First-principles data

atomic O adsorbate on the Si termination of PtSi(011) (b < a < c) was studied in RPBE//rev-vdW-DF2 (remark: the same calculation in rev-vdW-DF2 missed its lab check; the surface itself rearranges), where its formation energy (against H2O(g) and H2(g)) equals -0.14 eV.